amorphous Al2O3 surface at a coverage of 7.2 OH per nm², surface Al atom (bonded to 5 O, and to N of the adsorbate; 1.8 Å below the adsorbate-free surface's top heavy atom) beside intact adsorbed Mo(NMe2)4, adsorbate coverage of 0.90 per nm²
functional: PBEsol ΔSCF on r²SCAN+rVV10 geometries
remark: its lab check passed, but had no case like this; one small patch, and a learned potential made the glass; the surface is metastable, as it has a lower form; its calibration, in a metal, may not carry over; at best metastable, as a reacted form is lower
Al 2p3/2 XPS binding energy referred to the vacuum level of the surface before adsorption and calibrated to a single measured peak: 79.14 eV